Simulation summary

α-AgGaO2 (R-3m), interstitial Ga | r²SCAN with HSE06 band edges (remark: further charges may be stable) | ZPL of the conduction-band-to-defect transition (initial charge state +2) 1.15 eV | Franck-Condon shift d_FC for capture of an electron by a center of charge +2 0.32 eV | mean phonon energy of the q → q − 1 electron-capture transition with q = +2 54 meV | lower bound on the electron–phonon coupling strength (Huang–Rhys S) for electron capture at defect charge +2 5.9 | classical CC-diagram barrier to nonradiative electron trapping by a defect of charge +2 0.55 eV | peak photon energy emitted if electron capture by the +2 charge state is radiative 0.83 eV
alpha-Si3N4 (P31c), Zn on Si's site, site 6c at 0.09 0.83 0.29 | HSE06 hybrid DFT (remark: further charges may be stable) | ZPL of the conduction-band-to-defect transition (initial charge state -1) 4.56 eV | Franck-Condon shift d_FC for capture of an electron by a center of charge -1 0.89 eV | mean phonon energy of the q → q − 1 electron-capture transition with q = -1 93 meV | lower bound on the electron–phonon coupling strength (Huang–Rhys S) for electron capture at defect charge -1 9.6 | classical CC-diagram barrier to nonradiative electron trapping by a defect of charge -1 3.77 eV | peak photon energy emitted if electron capture by the -1 charge state is radiative 3.67 eV
ordered Hg0.5Cd0.5Te (P-4m2), Te-on-Cd antisite | r²SCAN+rVV10 with HSE06 band edges (remark: further charges may be stable) | ZPL of the conduction-band-to-defect transition (initial charge state +1) 0.42 eV | Franck-Condon shift d_FC for capture of an electron by a center of charge +1 0.39 eV | mean phonon energy of the q → q − 1 electron-capture transition with q = +1 12 meV | lower bound on the electron–phonon coupling strength (Huang–Rhys S) for electron capture at defect charge +1 32.3 | classical CC-diagram barrier to nonradiative electron trapping by a defect of charge +1 0.00 eV
Sr2RhTaO6 (I4/m), F on O's site, site 8h at 0.22 0.29 0 | r²SCAN with HSE06 band edges (remark: further charges may be stable) | 0–0 transition energy for hole capture starting from charge state 0 2.25 eV | relaxation energy E_rel (hole capture, initial charge 0) 0.79 eV | mean phonon energy of the q → q + 1 hole-capture transition with q = 0 71 meV | lower bound on the Huang–Rhys factor S for hole capture in charge state 0 11.2 | classical activation energy for non-radiative capture of a hole by the defect with charge 0 0.68 eV | luminescence band maximum for radiative capture of a hole by the defect with charge 0 1.46 eV